First-principles data

[r²SCAN+rVV10] a free-standing (100) film of 6 cation layers cut from polar orthorhombic (Pca21) HfO2, polar axis c, 1×2 cell, bare, doped with 2 In for Hf and 1 O vacancy per 51 Å² cell, dopants in the middle layers (remark: not checked against measurements; the doped film is only metastable): mean In ECoN = 5.6, mean In bond distance = 2.147 Å, mean QTAIM charge of In = 1.96 e, shortest In–In distance = 3.63 Å, separation of the closest In–V_O pair = 2.18 Å, average bond vector change in regions remote from the dopants = 0.13 Å